| Compound | Space group | System | Functional | Remark | Result | measured |
|---|---|---|---|---|---|---|
| ClY | - | nanosheet, two monolayers stacked with a 180° twist, chlorine above chlorine | PBE+D3(BJ) | - | WF 4.77 eV | - |
| NbS₂ | - | nanosheet, two monolayers in the same orientation, sulfur above niobium | DFT-LDA | - | near-Fermi-level density of states (DOS, window half-width ≈ 0.2 eV) 0.584 states/eV per atom | - |
| Ga₂In₂PSb₃ | Cmm2 | superlattice with a 1 + 1 repeat | r2SCAN meta-GGA | - | volume 29.5 A^3/atom | - |
| PdFe2 | I4/mmm | - | DFT (PBE) | - | theoretical band gap 0.00 eV | - |
| CNNbTa | P321 | superlattice with a 1 + 1 repeat | PET-MAD-S 1.6 (machine-learned potential) | - | bulk modulus B 278 GPa | - |
| Sn2STe | Pm | - | DFT (PBEsol) | doubtful: it includes the strain energy of another functional's geometry | formation enthalpy -0.31 eV per atom | - |
| O₄SnTi | P4̄2₁m | superlattice with a 2 + 2 repeat | DFT (PBE) | - | volume 11.6 A^3/atom | - |
| GaO₄P | I4̄ | - | DFT (PBEsol) | - | formation enthalpy -2.21 eV per atom | GaO4P (trigonal, P3121): formation enthalpy = -1413 kJ/mol |
| MoTe₂ | - | nanosheet, parallel-stacked bilayer with Te in the hollow position | vdW-DF-cx | doubtful | valence band maximum below the vacuum level 4.90 eV | - |
| CoCu₃Ni₂ | P3m1 | - | DFT (PBEsol) | - | near-Fermi-level density of states (DOS, window half-width ≈ 0.4 eV) 0.889 states/eV per atom; spin polarisation of the electronic states near the Fermi level -43.42 %; highest spin magnetic moment among all atomic sites 1.583 μB | - |
| SnGeSeS | Pm | 3 + 3 superlattice | DFT (PBE) | doubtful: differences from other cells or methods may come from unequal k-meshes, smearings or other settings | mean distance to the closest neighbouring atom 2.672 Å | - |
| PtSe₂ | - | nanosheet, parallel-stacked bilayer, Se on top of Se | DFT-LDA | - | theoretical band gap 0.82 eV | - |
| AlGa₃N₂PSb | Pm | superlattice with a 2 + 2 repeat | DFT (PBEsol) | - | average bond length from P to its 4 closest atoms 2.327 Å; average bond length from Sb to its 4 closest atoms 2.890 Å | - |
| Br₂Pb | - | nanosheet, untwisted bilayer, Br over a subsurface Br site of the other layer | rev-vdW-DF2 | - | valence band maximum below the vacuum level 7.07 eV | - |
| AlN₃Sc₂ | Immm | - | PET-OMAD-S (machine-learned potential) | - | volume 10.3 A^3/atom | - |
| PbMgSe2 | P63mc | - | r2SCAN meta-GGA | - | hole conductivity effective mass (directional harmonic mean) 0.561 m_0 | - |